compound  case  theory  remark  result
Ag at the Σ3 (111)[1-10] symmetric tilt grain boundary in bcc Mo  substituting for Mo, 1.45 solute atoms per nm²  LAK + Landauer transport  the same calculation in r2SCAN missed its lab check on pure metals' clean boundaries; may not be converged  excess specific resistance relative to the clean boundary 0.004 fΩ m²; specific resistance (resistance × area) 0.811 fΩ m²; average probability of electron reflection 48.5 %; Landauer conductance per unit area 0.5979 ×10¹⁵ S/m²
Sc at a (10-12)[1-210] STGB in hcp Ru  solute in place of Ru, solute density per area 2.92 nm⁻²  LAK + Landauer transport  the same calculation in r2SCAN missed its lab check on pure metals' clean boundaries; may not be converged  excess specific resistance relative to the clean boundary 0.038 fΩ m²; specific resistance (resistance × area) 0.588 fΩ m²; average probability of electron reflection 50.6 %; Landauer conductance per unit area 0.8615 ×10¹⁵ S/m²
C at the Σ5 (001) twist grain boundary in fcc Rh  interstitial, 1.38 solute atoms per nm²  PBEsol + Landauer transport  the same calculation in r2SCAN missed its lab check on pure metals' clean boundaries; may not be converged  excess specific resistance relative to the clean boundary 0.024 fΩ m²; specific resistance (resistance × area) 0.445 fΩ m²; average probability of electron reflection 51.3 %; Landauer conductance per unit area 1.153 ×10¹⁵ S/m²
oxygen at a Σ5 coincidence-site-lattice symmetric tilt boundary in fcc Cu, (310) plane and [001] tilt axis  solute in interstitial positions, 4.95 per nm² of boundary area  PBEsol + Landauer transport  the same calculation in r2SCAN missed its lab check on pure metals' clean boundaries  excess specific resistance relative to the clean boundary 0.717 fΩ m²; specific resistance (resistance × area) 0.868 fΩ m²; average probability of electron reflection 49.9 %; Landauer conductance per unit area 0.5747 ×10¹⁵ S/m²
Si substituting for Al at the (112)[1-10] symmetric tilt grain boundary in θ-CuAl2  1.21 solute atoms/nm²  LAK + Landauer transport  the same calculation in r2SCAN missed its lab check on pure metals' clean boundaries; may include another fault beside the boundary; a lower structure may exist; may not be converged  excess specific resistance relative to the clean boundary 0.054 fΩ m²; specific resistance (resistance × area) 0.666 fΩ m²; average probability of electron reflection 39.3 %; Landauer conductance per unit area 0.5907 ×10¹⁵ S/m²
carbon at a Σ5 coincidence-site-lattice symmetric tilt boundary in fcc Ir, (210) plane and [001] tilt axis  solute in interstitial positions, 6.05 per nm² of boundary area  PBEsol + SOC + Landauer transport  the same calculation in r2SCAN missed its lab check on pure metals' clean boundaries; the solute changed the boundary's structure; may not be converged  excess specific resistance relative to the clean boundary 0.396 fΩ m²; specific resistance (resistance × area) 0.893 fΩ m²; average probability of electron reflection 63.6 %; Landauer conductance per unit area 0.7125 ×10¹⁵ S/m²
C54 TiSi2 (131) twin boundary with B substituting for Si  solute coverage 2.74 nm⁻², axes a < b < c  LAK + Landauer transport  the same calculation in r2SCAN missed its lab check on pure metals' clean boundaries; may not be converged  excess specific resistance relative to the clean boundary -0.060 fΩ m²; specific resistance (resistance × area) 1.85 fΩ m²; average probability of electron reflection 53.7 %; Landauer conductance per unit area 0.2909 ×10¹⁵ S/m²
Ti substituting for Sc at the Σ5 (310)[001] symmetric tilt grain boundary in L12 Al3Sc  1.89 solute atoms/nm²  LAK + Landauer transport  the same calculation in r2SCAN missed its lab check on pure metals' clean boundaries; may not be converged  excess specific resistance relative to the clean boundary -0.050 fΩ m²; specific resistance (resistance × area) 1.76 fΩ m²; average probability of electron reflection 50.3 %; Landauer conductance per unit area 0.2866 ×10¹⁵ S/m²
phosphorus replacing aluminum at a Σ9 (221)/[1-10] symmetrical tilt grain boundary in RuAl with the CsCl structure  3.75 solute atoms/nm²  PBEsol + Landauer transport  the same calculation in r2SCAN missed its lab check on pure metals' clean boundaries; may not be converged  excess specific resistance relative to the clean boundary 0.177 fΩ m²; specific resistance (resistance × area) 0.996 fΩ m²; average probability of electron reflection 57.9 %; Landauer conductance per unit area 0.5807 ×10¹⁵ S/m²
P on the Co site at the Σ11 (113)[1-10] symmetric tilt grain boundary of fluorite-structured CoSi2  1.07 solute atoms/nm²  LAK + Landauer transport  the same calculation in r2SCAN missed its lab check on pure metals' clean boundaries; may not be converged  excess specific resistance relative to the clean boundary -0.080 fΩ m²; specific resistance (resistance × area) 1.98 fΩ m²; average probability of electron reflection 61.1 %; Landauer conductance per unit area 0.3089 ×10¹⁵ S/m²
S on the Ni site at the (011) twin boundary in MnP-type NiSi  3.01 solute atoms/nm²  r2SCAN + Landauer transport  this method missed its lab check on pure metals' clean boundaries; the solute changed the boundary's structure; may not be converged  excess specific resistance relative to the clean boundary 0.75 fΩ m²; specific resistance (resistance × area) 2.59 fΩ m²; average probability of electron reflection 59.3 %; Landauer conductance per unit area 0.2289 ×10¹⁵ S/m²
CsCl-type NiAl Σ75 (3 -4 0)/(2 -11 10) asymmetric grain boundary (θ = 52.2°) with F solute atoms  lowest arrangement found, 3.25 solute atoms per nm²  PBEsol + Landauer transport  the same calculation in r2SCAN missed its lab check on pure metals' clean boundaries; the solute changed the boundary's structure; a lower structure may exist; may not be converged  excess specific resistance relative to the clean boundary 0.215 fΩ m²; specific resistance (resistance × area) 0.903 fΩ m²; electron reflection coefficient R (mean), (3 -4 0) side incidence 48.1 %; electron reflection coefficient R (mean), (2 -11 10) side incidence 48.5 %; Landauer conductance per unit area 0.5346 ×10¹⁵ S/m²